a near-interface Si dangling bond (Ge, O and Si back bonds) with extra F in HfO2/SiO2/Si0.75Ge0.25(001) (Si0.75Ge0.25 strained to Si) (0.6 Å into the Si0.75Ge0.25 from interface 1, the upper (001) face of Si0.75Ge0.25 against SiO2) was studied in r2SCAN (remark: one site in one model; the site was built around H, so may be tight; a lower structure may be missing; not checked against measurements), where its binding energy (positive if bound) relative to interstitial F 6.5 Å into the Si0.75Ge0.25 (Fermi level at the VBM of Si0.75Ge0.25) equals 3.07 eV, its binding energy (positive if bound) relative to interstitial F 6.5 Å into the Si0.75Ge0.25 (Fermi level at mid-gap of Si0.75Ge0.25) equals 3.35 eV and its binding energy (positive if bound) relative to interstitial F 6.5 Å into the Si0.75Ge0.25 (Fermi level at the CBM of Si0.75Ge0.25) equals 3.29 eV.